According to PBEsol, the scheelite lutetium vanadate(101) surface (9.0 Å thick film) has a surface energy of 1.02 J m⁻².
According to HSE06, lead at the thallium position (PbTl) in TlSr₂SbO₆ (space group R3̄) (1/4 substitution) has a calculated largest energy gap near the Fermi level of 1.853 eV and a calculated HOMO-LUMO gap of 0.000 eV.